First-principles data

formula, space group, system, functional, remark, result
trigonal B2NP, P3m1, -, r²SCAN, -, DOS within ~0.4 eV of EF 0.167 states/eV per atom
Hf2ZrNbO8, Amm2, +1% biaxial strain in the (010) plane, GGA-PBE, "doubtful: the average over energy may be far from the value at the Fermi level itself, and can even change the other way", DOS within ~0.4 eV of EF 0.303 states/eV per atom
rhombohedral CoPdSi4, R-3m, under uniaxial strain of -3% in the [0001] direction, r²SCAN, "doubtful: the average over energy may be far from the value at the Fermi level itself, and can even change the other way", DOS within ~0.4 eV of EF 0.201 states/eV per atom
monoclinic Pt4PdNi3Si8, Pm, biaxially strained by -0.8% in the (001) plane, LDA, -, DOS within ~0.4 eV of EF 0.259 states/eV per atom; strain energy Es 1.717 meV atom⁻¹; average of the two in-plane principal stresses (tension taken as positive) -2.419 GPa
monoclinic TaMo3S5Te3, Pm, under uniaxial strain of +1.6% in the [100] direction, r2SCAN+D3(BJ), -, DOS within ~0.4 eV of EF 0.281 states/eV per atom
HfVN2, P4/mmm, no spin, r²SCAN, -, DOS within ~0.4 eV of EF 0.728 states/eV per atom; total energy referenced to the ferromagnetically initialised calculation 468.3 meV per V atom
Ta, I4/mmm, -, GGA-PBE, -, DOS within ~0.4 eV of EF 1.188 states/eV per atom; max. Γ phonon freq. (computed cell) 151.8 cm⁻¹
cubic nickel cobalt sulfide, Fd-3m, -, GGA-PBEsol, -, DOS within ~0.4 eV of EF 0.523 states/eV per atom
monoclinic HfTiV2O8, Pm, biaxially strained by -2% in the (001) plane, GGA-PBEsol, -, DOS within ~0.4 eV of EF 0.221 states/eV per atom; spin polarization near the Fermi level 78.78 %; largest local magnetic moment (spin contribution) 1.028 μ_B
rhombohedral CoNiSi4, R-3m, -, GGA-PBE, -, DOS within ~0.4 eV of EF 0.227 states/eV per atom
TaNb2N3, P21/m, -2% uniaxial strain along [001], GGA-PBE, -, DOS within ~0.4 eV of EF 0.413 states/eV per atom
trigonal NbW2MoS8, P3m1, under 1 GPa, GFN1-xTB (tight binding), -, DOS within ~0.4 eV of EF 0.257 states/eV per atom
trigonal AuSbAsCl, P3m1, under 2 GPa, PW91, -, DOS within ~0.4 eV of EF 0.445 states/eV per atom
Co2Ni3Si10, Immm, -1% biaxial strain in the (001) plane, GGA-PBEsol, -, DOS within ~0.4 eV of EF 0.172 states/eV per atom; strain energy Es 2.939 meV atom⁻¹; average of the two in-plane principal stresses (tension taken as positive) -3.621 GPa
trigonal ordered W0.5Mo0.5N, P3m1, biaxially strained by +0.75% in the (0001) plane, LDA, -, DOS within ~0.4 eV of EF 0.378 states/eV per atom; average of the two in-plane principal stresses (tension taken as positive) 4.927 GPa
scheelite-type yttrium chromate(V), -, biaxially strained by +2% in the (001) plane, GGA-PBE, -, DOS within ~0.4 eV of EF 0.340 states/eV per atom; spin polarization near the Fermi level 97.12 %; largest local magnetic moment (spin contribution) 0.768 μ_B; strain energy Es 7.270 meV atom⁻¹; average of the two in-plane principal stresses (tension taken as positive) 4.875 GPa